{"compound": "ordered CuAlTe₁.₅Se₀.₅", "space_group": "No. 5", "system": "(101) facet", "method": "r2SCAN+rVV10", "surface energy [J/m²]": 0.56}
{"compound": "SmRhGe₃", "space_group": "No. 107", "system": "(213) facet", "method": "r²SCAN", "surface energy [J/m²]": 1.08}
{"compound": "L10 iron palladium", "system": "(101) facet", "method": "r²SCAN", "surface energy [J/m²]": 1.79}
{"compound": "A15 Ti₃Ir", "system": "(210) facet", "method": "r²SCAN", "surface energy [J/m²]": 2.16}
{"compound": "LiYRuH₆", "space_group": "No. 216", "system": "(331) facet", "method": "r²SCAN", "surface energy [J/m²]": 0.97}
{"compound": "Ba₂InSbS₅", "space_group": "No. 62", "system": "(210) facet", "method": "r2SCAN+rVV10", "surface energy [J/m²]": 0.41}
{"compound": "Fe₂Ir", "space_group": "No. 139", "system": "(110) facet", "method": "r²SCAN", "surface energy [J/m²]": 2.57}
{"compound": "Th₂Cu₂Sn", "space_group": "No. 65", "system": "(010) facet", "method": "r2SCAN+rVV10", "surface energy [J/m²]": 1.44}
{"compound": "Y₂IrO₆", "space_group": "No. 19", "system": "(001) facet", "method": "r²SCAN", "surface energy [J/m²]": 1.27}
{"compound": "AgHg₂GaTe₄", "space_group": "No. 121", "system": "(101) facet", "method": "r2SCAN+rVV10", "remark": "perhaps lowered by a distortion", "surface energy [J/m²]": 0.34}
{"compound": "half-Heusler lithium zinc arsenide", "system": "(211) facet", "method": "r²SCAN", "surface energy [J/m²]": 0.76}
{"compound": "α-silicon nitride", "system": "(31̄2̄1) facet", "experiment": "Si3N4 (phase not stated): mean surface energy = 1.8 J/m² (clean powder surface)", "method": "r2SCAN+rVV10", "remark": "may be polar", "surface energy [J/m²]": 3.25}
{"compound": "orthorhombic zinc tin nitride", "space_group": "No. 33", "system": "(010) facet", "method": "r2SCAN+rVV10", "surface energy [J/m²]": 1.84}
{"compound": "Ca2PF", "space_group": "Pmmn", "system": "(102) surface", "method": "r²SCAN", "surface energy [J/m²]": 0.74}
{"compound": "arsenic pentafluoride", "space_group": "No. 194", "system": "(213̄0) facet", "method": "r2SCAN+rVV10", "surface energy [J/m²]": 0.10}
{"compound": "Mn₁₂Ge₅", "space_group": "No. 155", "system": "(213̄1) facet", "method": "r²SCAN", "surface energy [J/m²]": 1.28}
{"compound": "Zr₆PtSb₂", "space_group": "No. 189", "system": "(202̄1) facet", "method": "r²SCAN", "surface energy [J/m²]": 1.71}
{"compound": "ZnGaAlO4", "space_group": "Imma", "system": "(110) surface", "method": "r²SCAN", "surface energy [J/m²]": 1.50}
{"compound": "Mn2FeAl", "space_group": "Imm2", "system": "(001) surface", "method": "r²SCAN", "surface energy [J/m²]": 1.96}
{"compound": "CuGaSeS", "space_group": "No. 24", "system": "(110) facet", "method": "r²SCAN", "surface energy [J/m²]": 0.47}
{"compound": "Fe2CoB2", "space_group": "P4/mbm", "system": "(211) surface", "method": "r²SCAN", "surface energy [J/m²]": 2.67}
{"compound": "SeI2", "space_group": "P42/mnm", "system": "(110) surface", "method": "r2SCAN+rVV10", "surface energy [J/m²]": 0.10}
{"compound": "hexagonal antiperovskite Ba₃SbN", "system": "(101̄1) facet", "method": "r2SCAN+rVV10", "remark": "may be polar", "surface energy [J/m²]": 0.65}
{"compound": "NbMo₅", "space_group": "No. 65", "system": "(110) facet", "method": "r²SCAN", "surface energy [J/m²]": 3.17}